Simulation summary

According to r2SCAN, the neutral point defect W_In (13-fold site) in In3WTi4 (P4/mmm) (32-atom cell, chemical potentials of the pure elements) has an E_f of 0.37 eV.
According to mBEEF, the neutral point defect Cr_Al in AlCrTi4N2 (P-6m2) (32-atom cell, chemical potentials of the pure elements) (remark: doubtful: it includes the strain energy of another functional's geometry) has an E_f of 1.63 eV.
At the r2SCAN level, the neutral point defect V_As (site 1 of 3) in Ga7As5Sb2 (Imm2) (28-atom cell, chemical potentials of the pure elements) shows an E_f of 3.34 eV.
At the LDA level, the neutral point defect V_O (6-fold site) in CuMgO2 (Cmme) (32-atom cell, chemical potentials of the pure elements) (remark: doubtful: it includes the strain energy of another functional's geometry) shows an E_f of 4.28 eV.
According to rev-vdW-DF2, the neutral point defect V_C (next to 6 Nb) in InNbHfC (P-3m1) (32-atom cell, chemical potentials of the pure elements) (remark: doubtful: it includes the strain energy of another functional's geometry) has an E_f of 3.20 eV.
According to optB88-vdW, the neutral point defect V_Si in Co4Zr3Ge2Si2 (Immm) (33-atom cell, chemical potentials of the pure elements) (remark: doubtful: it includes the strain energy of another functional's geometry) has an E_f of 3.33 eV.
According to MACE-MPA-0 (machine-learned potential), a neutral H interstitial in Ti3InN2 (P63/mmc) (48-atom cell, from the pure elements) has an E_f of 0.19 eV.
At the r2SCAN level, the neutral point defect Ti_As (9-fold site) in Ti4Zr3As4 (Immm) (33-atom cell, chemical potentials of the pure elements) shows an E_f of 3.63 eV.